BaCa(CO3)2 (P321); HSE06; calculated smallest direct gap: 6.13 eV; calculated band gap including spin-orbit coupling: 6.13 eV; crystal density: 3.66 g/cc; E_hull (compound itself excluded from the hull): 9 meV/atom [measured: density 3.75 g/cm³ (paralstonite)]
HgMnCl4 (R-3m); HSE06; calculated smallest direct gap: 3.39 eV; calculated band gap including spin-orbit coupling: 3.39 eV